At the r2SCAN level, KAc2IrO6(O2) [P2/m] shows a net moment of 0.00 μB/atom.
According to r2SCAN+rVV10, LiPuI4 [P2/m] has a net moment of 0.00 μB/atom.
At the r2SCAN+U level, CsUCl5 [C2/c] shows a net moment of 0.00 μB/atom.
At the r2SCAN+rVV10 level, Eu11Zn6As12 [C2/m] shows a net moment of 2.65 μB/atom.
At the r2SCAN level, Li3La2CeS6 [C2/m] shows a net moment of 0.08 μB/atom.
According to r2SCAN+U, Zn2MnTa2O8 [C2/c] has a net moment of 0.00 μB/atom.
At the r2SCAN+U level, LaCeBr6 [P-6] shows a net moment of 0.12 μB/atom.
At the r2SCAN+U+rVV10 level, KMnBr2Cl [P4/mmm] shows a net moment of 0.00 μB/atom.
At the r2SCAN+U level, Cu9Ti2O6(B2O5)2(BO3)2 [P-1] shows a net moment of 0.00 μB/atom.
According to r2SCAN+rVV10, NbMoSe4 [P-6m2] has a net moment of 0.00 μB/atom.
At the r2SCAN level, Sc4AsO2 [Cccm] shows a net moment of 0.00 μB/atom.
At the r2SCAN+rVV10 level, Na3LaPa2Te6 [C2/m] shows a net moment of 0.00 μB/atom.
According to r2SCAN, CaMnPH [P4/nmm] has a net moment of 0.00 μB/atom.
According to r2SCAN, HfFe [Pm-3m] has a net moment of 0.00 μB/atom.
According to r2SCAN+rVV10, K2ScNpS4 [P2/m] has a net moment of 0.50 μB/atom.
According to r2SCAN, CaNi5Cu7 [Imm2] has a net moment of 0.00 μB/atom.
At the r2SCAN level, K6O3F [P21/m] shows a net moment of 0.10 μB/atom.
At the r2SCAN level, Sr4La2MgRu2O12 [P4/nmm] shows a net moment of 0.19 μB/atom.
At the r2SCAN+U level, Cs2K3PuO6 [C2/m] shows a net moment of 0.08 μB/atom.
At the r2SCAN+U level, Li2NpO3 [Cmmm] shows a net moment of 0.00 μB/atom.
According to r2SCAN, Sc3MnCu2 [P4/mmm] has a net moment of 0.00 μB/atom.
According to r2SCAN, Fe5Co2 [R-3m] has a net moment of 2.47 μB/atom.
According to r2SCAN, V2WGe6 [C222] has a net moment of 0.00 μB/atom.
According to r2SCAN, Ce2Ti2O5Se2 [I4/mmm] has a net moment of 0.16 μB/atom.
At the r2SCAN level, BaLa2CuS5 [I4/mcm] shows a net moment of 0.00 μB/atom.
At the r2SCAN level, TiCr5P3 [P21/m] shows a net moment of 0.00 μB/atom.
At the r2SCAN+rVV10 level, C12H32O22Yb2 [P-1] shows a net moment of 0.01 μB/atom.
According to r2SCAN, La2TiIr4P3 [P-4m2] has a net moment of 0.00 μB/atom.
According to r2SCAN+U, MgMnO(PO4) [Cc] has a net moment of 0.00 μB/atom.
According to r2SCAN+U, Sr5Ca3Mn7TiO24 [Cm] has a net moment of 0.07 μB/atom.
At the r2SCAN level, K3Rh2O6 [R-3] shows a net moment of 0.27 μB/atom.
According to r2SCAN+U, Ba2V3F10 [C2/m] has a net moment of 0.00 μB/atom.